Simulation summary

At the PET-OMat-S (machine-learned potential) level, YPd2P2 (P4/nmm, No. 129) shows an elastic constant C44 of 26.92 GPa, a Poisson's ratio (Hill average) of 0.405, a longitudinal speed of sound in a polycrystal of 4.807 km/s, a transverse speed of sound in a polycrystal of 1.924 km/s and an elastic Debye temperature of 251.5 K.
At the MACE-MPA-0 (machine-learned potential) level, Mg2ZrCu4Ge (P4/mmm) shows an elastic constant C44 of 48.20 GPa, a Poisson's ratio (Hill average) of 0.327, a longitudinal speed of sound in a polycrystal of 4.728 km/s, a transverse speed of sound in a polycrystal of 2.397 km/s and an elastic Debye temperature of 318.8 K.
At the MACE-MPA-0 (machine-learned potential) level, NbCrP (P-62m) shows an elastic constant C44 of 139.6 GPa, a Poisson's ratio (Hill average) of 0.321, a longitudinal speed of sound in a polycrystal of 7.492 km/s, a transverse speed of sound in a polycrystal of 3.851 km/s and an elastic Debye temperature of 542.2 K.
At the PBEsol level, CaGdPTe (R3m) shows an elastic constant C44 of 44.96 GPa, a largest spin moment on one atom of 6.946 μB, a Poisson's ratio (Hill average) of 0.233, a longitudinal speed of sound in a polycrystal of 4.421 km/s, a transverse speed of sound in a polycrystal of 2.607 km/s and an elastic Debye temperature of 287.7 K.